Formula  Symmetry  Theory  Volume [A^3/atom]
orthorhombic In4Na3CsTe8  Pccm  r²SCAN+rVV10  32.8